Simulation summary

Calculations on TlIr6Sr2Ge2Si2As2 [I4/mmm] with r²SCAN yield a Wulff-averaged surface energy of 0.42 J/m2, a percentage area of the main crystallographic form in the equilibrium habit of 77 %, a Wulff shape flatness of 6.74, an elongation of the crystal's equilibrium form of 1, a Wulff shape sphericity Ψ of 0.54 and a nanoparticle formation energy (size 5 nm) of -0.516 eV atom⁻¹.
With r2SCAN+rVV10, we obtain for the thallium indium phosphide TlInP2 [P-4m2] (face: (0 0 1)) a Wulff-averaged surface energy of 0.73 J/m2, a percentage area of the main crystallographic form in the equilibrium habit of 24 %, a Wulff shape flatness of 1.08, an elongation of the crystal's equilibrium form of 1, a Wulff shape sphericity Ψ of 0.96 and a nanoparticle formation energy (size 5 nm) of 0.061 eV atom⁻¹.